Calculations on EuHg2In (space group Fm-3m) with DFT (r2SCAN) yield a bare conduction-electron plasma energy Ep of 5.26 eV, a minimum principal-axis bare plasma energy ħω_p,min of 5.16 eV, a lowest plasmon energy of 9.56 eV, a negative of the ratio of the real to the imaginary part of the permittivity at 633 nm of 1.5, a solar absorptivity of the opaque material of 27 % and a VLT (10 nm film) of 37 %.
Calculations on Ba2Rh2In (space group C2/c) with DFT (r2SCAN) yield a bare conduction-electron plasma energy Ep of 2.60 eV, a minimum principal-axis bare plasma energy ħω_p,min of 2.01 eV, a lowest plasmon energy of 10.09 eV, a solar absorptivity of the opaque material of 48 %, a VLT (10 nm film) of 27 % and an energy width ΔE of the hyperbolic window of 0.00 eV.
Calculations on SrRhGa3 (space group P6_3/mmc) with DFT (r2SCAN) yield a bare conduction-electron plasma energy Ep of 4.54 eV, a minimum principal-axis bare plasma energy ħω_p,min of 3.72 eV, a lowest plasmon energy of 12.79 eV, a negative of the ratio of the real to the imaginary part of the permittivity at 633 nm of 0.46, a solar absorptivity of the opaque material of 41 % and a VLT (10 nm film) of 35 %.
With DFT (r2SCAN), we obtain for RhAgZn4 (space group C2/m) a bare conduction-electron plasma energy Ep of 6.65 eV, a minimum principal-axis bare plasma energy ħω_p,min of 5.95 eV, a lowest plasmon energy of 11.94 eV, a negative of the ratio of the real to the imaginary part of the permittivity at 633 nm of 0.52, a solar absorptivity of the opaque material of 33 % and a VLT (10 nm film) of 32 %.
With DFT (r2SCAN), we obtain for V3Pd (space group Cmmm) a bare conduction-electron plasma energy Ep of 3.89 eV, a lowest plasmon energy of 9.92 eV, a negative of the ratio of the real to the imaginary part of the permittivity at 633 nm of 0.11, a solar absorptivity of the opaque material of 35 %, a VLT (10 nm film) of 16 % and an average interband contribution to Im(ε) in the 800–2500 nm range of 58.
Calculations on MgTaCo2 (space group Fm-3m) with DFT (r2SCAN) yield a bare conduction-electron plasma energy Ep of 3.86 eV, a lowest plasmon energy of 15.90 eV, a solar absorptivity of the opaque material of 47 %, a VLT (10 nm film) of 17 % and an average interband contribution to Im(ε) in the 800–2500 nm range of 17.
With DFT (r2SCAN), we obtain for V5Fe3 (space group P4/mmm) a bare conduction-electron plasma energy Ep of 3.71 eV, a minimum principal-axis bare plasma energy ħω_p,min of 2.42 eV, a lowest plasmon energy of 15.85 eV, a solar absorptivity of the opaque material of 39 %, a VLT (10 nm film) of 18 % and an energy width ΔE of the hyperbolic window of 0.00 eV.
With DFT (r2SCAN), we obtain for Mg10ZnIn6 (space group P-31m) a bare conduction-electron plasma energy Ep of 5.86 eV, a minimum principal-axis bare plasma energy ħω_p,min of 5.68 eV, a lowest plasmon energy of 11.40 eV, a negative of the ratio of the real to the imaginary part of the permittivity at 633 nm of 1.6, a solar absorptivity of the opaque material of 16 % and a VLT (10 nm film) of 18 %.